formula  symmetry  case  method  remark  result
gaseous InF(NH2)⁺  -  cation of: amidofluoroindium  ωB97M-V//ωB97X-D3(BJ)  -  lowest-energy spin multiplicity 1
single Sb-for-Al substitution 4.3 Å under the mixed Al–Rh termination of RhAl(110)  -  -  BEEF-vdW on rescaled rev-vdW-DF2 geometries  the same calculation in rev-vdW-DF2 missed its lab check on pure metals  substitutional impurity formation energy (μ_Sb set by gaseous SbH3 minus 3/2 H2, μ_Al by bulk solid Al) 1.42 eV
Cu2O(100) with a bridging OH density of 5.6 nm⁻², as a model of the native oxide on Cu  -  HfCl4 adsorbed on a full inhibitor layer of butylphosphonic acid (bound by BuPO3H2 + OH* → PC4H10O3* + H2O; 5.6 per nm²), less one molecule per cell,, 1.43 nm² cell  r2SCAN+rVV10  the adsorbed precursor has a lower state, perhaps behind a barrier; the reference layer relaxed to a lower form  closest approach of the molecule's Cl to any inhibitor H atom 2.82 Å; height of the precursor Hf atom above the topmost heavy atom of the undisturbed layer 0.9 Å; net Bader charge on the adsorbed molecule 0.01 e
indium gallium zinc oxide  No. 10  pair made of Mg replacing Zn and W replacing In, Ga and Zn ordered in rows, charge +3, on the In site with 6 O at 2.15 to 2.21 Å  r²SCAN  such values missed their lab check  O 1s XPS binding energy shift from the pristine host (initial-state approximation, one atom 0.8 Å away from the defect center) 1.72 eV; O 1s XPS binding energy shift from the pristine host (initial-state approximation, one atom 2.1 Å away from the defect center) 0.57 eV; initial-state O 1s core-level binding-energy shift relative to the perfect crystal (single atom 2.4 Å from the defect center, lower value of the 2 inequivalent sites at that distance) 1.20 eV; initial-state O 1s core-level shift (CLS, binding-energy scale) from pristine bulk for one atom in the shell 2.4 Å from the defect center, higher in value of the shell's 2 site classes 1.42 eV; O 1s XPS binding energy shift from the pristine host (initial-state approximation, one atom 2.9 Å away from the defect center) 0.51 eV; initial-state O 1s core-level binding-energy shift relative to the perfect crystal (single atom 3.0 Å from the defect center, lower value of the 2 inequivalent sites at that distance) 1.59 eV
freestanding (100)-oriented Hf0.5Zr0.5O2 thin film 6 cation layers thick, cut from the ferroelectric orthorhombic Pca2_1 phase  -  polar axis c, Hf and Zr in alternate planes, with 2 NH3 taken up on each face per 26 Å² cell  r2SCAN+rVV10  not checked against measurements  mean nearest-neighbor cation–anion distance in cation layer 1 from the polarization's positive face 2.096 Å; mean nearest-neighbor cation–anion distance in cation layer 2 from the polarization's positive face 2.118 Å; mean nearest-neighbor cation–anion distance in cation layer 3 from the polarization's positive face 2.132 Å; mean nearest-neighbor cation–anion distance in cation layer 4 from the polarization's positive face 2.135 Å; mean nearest-neighbor cation–anion distance in cation layer 5 from the polarization's positive face 2.134 Å; mean nearest-neighbor cation–anion distance in cation layer 6 from the polarization's positive face 2.138 Å
titanium monosilicide  No. 62  H interstitial, most stable site, H next to 4 Ti and 4 Si, H taken from H2 gas  r2SCAN+rVV10 on rescaled r2SCAN geometries  not checked against measurements  energy of solution ΔE_sol (ZPE not included) 0.18 eV; ZPE-corrected solution energy (ZPE from r2SCAN) 0.21 eV
(001)-oriented silicon with an otherwise bare 2×1 surface and rebonded SB step edges  -  reaction Cl* + H* → HCl(g) (recombinative desorption) at two neighbouring rebonded atoms at a step's foot (Ge-Cl and Ge-H), 4.73 nm² cell  r2SCAN+rVV10  this method missed its lab check on barriers; a structure isn't fully relaxed; no saddle was found; the steps were kept buckled, though a level form with spins is lower in some methods  barrier height 2.13 eV
the reaction MoOI4* → MoOI3* + I* on Mo(321)  -  -  harmonic transition-state theory on rev-vdW-DF2  this method missed its lab check on barriers  log10(kf/s⁻¹) at 200 °C 7.3; log10(kf/s⁻¹) at 300 °C 8.2; log10(kf/s⁻¹) at 400 °C 8.8; log10 of the reaction probability per gas-surface collision at 300 °C 0.0
conversion of cyclo[C(CHCH2)CHCHCHCH]* to cyclo[C(CHCH2)CCHCHCH]* + H* over IrSi(011) (Si-terminated, axes chosen so that b < a < c)  -  -  harmonic transition-state theory on RPBE//rev-vdW-DF2  -  log10(kf/s⁻¹) at 200 °C 3.8; log10(kf/s⁻¹) at 300 °C 5.5; log10(kf/s⁻¹) at 400 °C 6.8; log10(k_rev/s⁻¹) at 300 °C, per site at unit coverages 6.0
monoclinic HfO2  P21/c  interstitial Ru, charge +2, spin 1, about Ci symmetry, nucleus: Hf with 7 O at 2.02 to 2.29 Å, 4.73 Å from the atom with the most spin, mean of 2 alike  DD-PBE0 on HSE06 geometries  the ground state is unsure  Voronoi atomic spin population ρ 0.006 electrons
3C-carborundum  No. 216  Ag interstitial  r2SCAN with HSE06 band edges + a hydrogenic model with r2SCAN's band mass  a lower state may be missing; less sure for a partly filled d or f shell  (0/+1) CTL above the VBM 2.19 eV; (0/+1) CTL below the CBM 0.04 eV
gas-phase reaction CuCp(C2Me2) → CuCp + butyne  -  C2Me2: 2-butyne, butyne: 2-butyne  ωB97M(2)//PBE0-D3(BJ)  this method missed its lab check  bond dissociation enthalpy (BDE) at 298 K 187.5 kJ mol⁻¹
a shorted capacitor of polar (Pca21) Hf0.5Zr0.5O2 (001) between W(110) electrodes  -  8 cation planes thick, ordered alloy, bcc W strained to fit the film, abrupt single-domain model, polarization counted from cubic fluorite, with 1/6 O added for each outermost cation at its top interface, polarized toward the top interface  PBEsol with a finer k-mesh on r2SCAN+rVV10 geometries  the same calculation in HSE06 missed its lab check  n-type Schottky barrier with polarisation pointing away from the interface 1.38 eV; n-type Schottky barrier with polarisation pointing towards the interface 1.61 eV; hole barrier height for polarization directed away from the interface 2.67 eV; p-type SBH (polarization into the interface) 2.44 eV
polar Pca2₁ HfO2 containing La on 18.8% of cation sites together with compensating O-site vacancies on 4.69% of O sites  -  stress-free, one quasi-random Hf26La6O61 cell  r²SCAN  not checked against measurements; the polar phase is strongly distorted  Hill bulk modulus, BH 182 GPa; Hill-averaged shear modulus 81 GPa
an adlayer of NH2 on Si-terminated tetragonal WSi2(112)  -  1.24 nm² cell  rev-vdW-DF2  not checked against measurements; the surface itself rearranges  mean formation energy per adsorbate at 4.8 per nm², against NH3(g) and H2(g) -0.93 eV; mean formation energy per adsorbate at 6.4 per nm², against NH3(g) and H2(g) -0.88 eV; mean formation energy per adsorbate at 7.2 per nm², against NH3(g) and H2(g) -0.84 eV; mean formation energy per adsorbate at 9.6 per nm², against NH3(g) and H2(g) -0.73 eV; mean formation energy per adsorbate at 11.3 per nm², against NH3(g) and H2(g) -0.64 eV; mean formation energy per adsorbate at 12.9 per nm², against NH3(g) and H2(g) -0.55 eV
amorphous phase of In-Ga-Zn-O with 1:1:4 cation stoichiometry  -  Zn atom (with a share of the trapped electrons; neighbours O at 1.94, 2.02 and 2.26 Å; nearest metal Ga at 2.62 Å; 1.51 Å from the defect) at an O vacancy (charge 0; the missing O was bonded to 1 In, 1 Ga and 1 Zn; nearest metals Ga at 1.4 Å, Zn at 1.5 Å, In at 2.8 Å, Ga at 3.3 Å and Zn at 3.5 Å)  r²SCAN  not checked against measurements; a learned potential made the glass; with the core hole its sign may differ  ΔEB(Zn 1s, initial state) with respect to the pristine-film Zn average 0.48 eV; change in the atom's initial-state Zn 1s binding energy on introducing the defect 0.85 eV